crystal & case & method & remark & mean bond length ⟨r⟩ of the stretching bonds [Å] & longitudinal Cartesian force constant between the bonded atoms [eV/Å²] & portion of the band attributable to the stated motion [%] \\
\hline
amorphous SiO2 surface model (OH coverage = 4.1 nm⁻²) & band of the Si-O stretch of OH bonded to Si (the 2nd highest in wavenumber of 3 such; 2 modes per cell) at the reacting site before the step O-H* + O-SiMe2(NMe2)* → (O)2SiMe2* + HNMe2 (earlier: SiMe2(NMe2)2 binds at O-H and loses NMe2 as HNMe2), lateral cell size 1.5 nm² & r2SCAN+rVV10 & one small patch, and a learned potential made the glass & 1.600 & 30.7 & 64 \\